Computed values

Within DFT (PBE), rock-salt RbCl [Fm-3m] (at 2 GPa) is found to have a K0 of 24 GPa. Experiment gives RbCl (Fm-3m) at ambient pressure a bulk modulus of 16.2 GPa (single crystal, 298 K, from single-crystal elastic constants).
Within PET-OMat-S (machine-learned potential), NiCuAl2 [#123] is found to have a K0 of 139 GPa.
Within PET-MAD-S 1.6 (machine-learned potential), TaVSi [P3m1] is found to have a K0 of 166 GPa.
Within DFT (PBEsol), B2 RhIn is found to have a K0 of 176 GPa.
Zr2RuN [P63/mmc] was studied in DFT (r2SCAN), where its K0 equals 198 GPa.
Within PET-MAD-S 1.6 (machine-learned potential), BeZnS2 [P3m1] is found to have a K0 of 83 GPa.
PdAgSnSb [P3m1] was studied in DFT (r2SCAN), where its K0 equals 78 GPa.
L12 PtCu3 was studied in PET-OMAD-S (machine-learned potential), where its K0 equals 185 GPa.
YP [#225] was studied in DFT (PBEsol), where its K0 equals 91 GPa.
ScInAl2N4 [#160] was studied in PET-OMat-S (machine-learned potential), where its K0 equals 208 GPa.
TaSiC2 [#156] was studied in PET-MAD-S 1.6 (machine-learned potential), where its K0 equals 209 GPa.
SrCaFe4As4 [Cmmm] was studied in DFT (PBEsol), where its K0 equals 90 GPa.
Within DFT-LDA, Y3MgTl2 [#164] is found to have a K0 of 66 GPa.
Within DFT (PBEsol), Li2AuGe [#216] is found to have a K0 of 72 GPa.
CsBr [#221] (at the lattice parameters of CsCl) was studied in DFT-LDA, where its K0 equals 39 GPa. Experiment gives unstrained CsBr (B2 (CsCl-type), Pm-3m) a bulk modulus of 15.7 GPa.
Within DFT (PBEsol), WMoC [I-4m2] is found to have a K0 of 318 GPa.